Simulation summary

monoclinic SnLiBr3 (space group P2_1/m) was studied in HSE12s, where its calculated energy gap equals 3.26 eV. Within MACE-MPA-0 (machine-learned potential), tetragonal AlCuV (space group P4/nmm) is found to have a lowest zone-center optical phonon frequency (negative if imaginary) of 124.0 1/cm. tetragonal TiSi2C3 (space group I-4m2) was studied in PBEsol, where its bulk elastic modulus equals 200 GPa. orthorhombic Al2Se2Te (space group Immm) was studied in HSE06, where its atomic volume equals 23.8 Å3/atom.